* (010)-oriented AlGa<sub>2</sub>As<sub>2</sub>Sb surface [Imm2], film thickness 4.1 Å: LAK (remark: doubtful: it includes the strain energy of another functional's geometry) surface formation energy 0.52 J m⁻²
* (001)-oriented NiLaSi<sub>2</sub> surface [Cmcm], film thickness 8.2 Å: DFT-PBEsol surface formation energy 1.50 J m⁻²